{"compound": "BiBa2Li2Sb", "space_group": "Imma", "method": "HSE", "alloy formation enthalpy from the P4/nmm parent compounds LiBaBi and LiBaSb [meV per atom]": 1.315}